DFT results

When S substituting for N in WMoN2 (P63/mmc) (1 in 16) is calculated with DFT (PBEsol), the density of states within about 0.4 eV of the Fermi energy is 0.407 states/eV per atom.
When CdZrCSe (P3m1) is calculated with DFT (PBE), the ΔE$_{f}$ is 0.03 eV per atom.